First-principles data

hexagonal Cs4RbKAs2 (P-6m2), on the lattice of Cs4RbKSb2 by vdW-DF3-opt2 -> calculated bandgap 0.00 eV
Rb2ZnF2I2 (I4/mmm) by SevenNet-0 (machine-learned potential) -> atomic volume 29.2 Å³/atom